## Sc3CoRh2Pt6 [C2/m]
GGA-PBEsol results
mean distance from Rh to its 12 nearest neighbours: 2.767 Å
mean distance from Co to its 12 nearest neighbours: 2.755 Å